Calculated properties

* wurtzite AlN alloyed with Zn and Ge at 25% and 25% of the cation sites, respectively, stress-free, Al₂₄Zn₁₂Ge₁₂N₄₈ SQS supercell, one configuration: LDA (remark: not checked against measurements) lattice constant a 3.121 Å, lattice constant c 5.063 Å
* O-vacancy defect near the interface of an amorphous Al₂O₃ film on amorphous InGa₃Zn₂O₈, at a depth of 3.1 Å in amorphous Al₂O₃ from interface 2, 3-fold coordinated by Al: HSE06 (remark: one site in one model; this method missed its lab check) isotropic Al-27 hyperfine coupling of the atom with the most spin (charge state +1) 521.9 MHz
* thermal ALD of CuAl2 on Al-terminated θ-CuAl2(001) from Cu(acac)2, then Al(CH3)3, doses: 10 Pa for 2 s then 100 Pa for 10 s, with 5 s purges, acac: acetylacetonate: a mean-field microkinetic model on rev-vdW-DF2 (worse than guessing on published processes) (remark: this model missed its lab check; the precursor already loosens a ligand as it lands; the model has no sink for the precursor's carbon, so any that stays limits growth; saturation is unsure, as dense layers rebuild the surface; the cycles deposit an excess of the co-reactant's metal, with solid Al2O3 favoured; the co-reactant alone keeps depositing its own metal) net Al growth per cycle (400 °C) 3.6 atoms/nm², net Cu growth per cycle (400 °C) 0.00 atoms/nm²
* monoclinic hafnium oxide, cerium at the hafnium position: G0W0@r²SCAN + r²SCAN relaxation energies (remark: less sure for a partly filled d or f shell; the host's gap may be too narrow; not converged with the cell's size; not checked against measurements) transition level above valence band (0/-1) 3.59 eV